Calculated properties

## VFeZn2 in I4/mmm
r²SCAN results
second-order elastic constant C11: 249 GPa
second-order elastic constant C12: 19.4 GPa
second-order elastic constant C13: 94.5 GPa
second-order elastic constant C33: 135 GPa
second-order elastic constant C44: 112 GPa
second-order elastic constant C66: 18.7 GPa